Cu3CdTi4O12 (space group Im-3) | PBE0 | E_f -2.24 eV per atom
calcium carbide (space group I4/mmm) | HSE | E_f -0.01 eV per atom; vs lab value: formation enthalpy = -59.8 kJ/mol (C11, 298 K)
hexagonal zinc sulfide | r2SCAN+D4 | E_f -0.99 eV per atom; vs lab value: ZnS (phase not stated): formation enthalpy = -205.6 kJ/mol, or -1.065 eV/atom (298 K)
barium manganese fluoride (space group Cmc2_1) | vdW-DF2 | E_f -3.46 eV per atom